Calculated properties

Fe3GaO (space group Pm-3m) by WC -> electronic density of states near the Fermi level (within about 0.2 eV) 0.790 states/eV per atom, near-E$_F$ spin polarization -58.77 %, largest atomic spin magnetic moment 1.744 Bohr magnetons
Al$_3$Cu$_4$Ru$_3$ (space group Pm), 10 GPa by vdW-DF-cx -> electronic density of states near the Fermi level (within about 0.2 eV) 0.528 states/eV per atom
CoIr (space group Pm), -1% (010) biaxial strain by PBE -> electronic density of states near the Fermi level (within about 0.2 eV) 1.327 states/eV per atom, near-E$_F$ spin polarization -12.93 %, largest atomic spin magnetic moment 1.642 Bohr magnetons, strain energy 4.363 meV/atom, ⟨σ$_∥$⟩ (tension positive) -5.438 GPa
Fe5Co3Mn2 (space group P4/mmm) by LDA (remark: doubtful) -> electronic density of states near the Fermi level (within about 0.2 eV) 1.392 states/eV per atom, near-E$_F$ spin polarization -12.21 %